Computed values

HfRhCuZn (F$\bar{4}$3m), (110) surface, 8.7 Å slab
functional: HSE
remark: doubtful: it includes the strain energy of another functional's geometry
surface energy γ: 1.5 J/m^2